First-principles data

crystal  space group  case  method  remark  result
Mg3Y  Pm-3m, no. 221  V(Y)^× defect, 32-atom cell  DFT (r2SCAN)  doubtful  N(E) within ~0.4 eV of E_F 0.727 states/eV per atom
Co3Pt3Cu  R3m, no. 160  -  DFT (r2SCAN)  -  N(E) within ~0.4 eV of E_F 0.853 states/eV per atom; spin polarisation in the vicinity of the Fermi level -60.32 %; maximum local spin moment 2.121 μ_B
Ti35Sn  P6/mmm, no. 191  -  DFT (r2SCAN)  -  N(E) within ~0.4 eV of E_F 1.021 states/eV per atom
Sc4HfNi5  P4/mmm, no. 123  -  DFT-PBEsol  -  N(E) within ~0.4 eV of E_F 0.748 states/eV per atom